DFT results

compound & space group & theory & largest atomic moment [μB] & magnetisation [T] & size of the spin polarisation at Fermi level [%] & lead of parallel spins over the best other order [meV per magnetic atom] \\
\hline
Mn3N & P6322 & DFT (r2SCAN) & 3.11 & 0.00 & 0.00 & -100 \\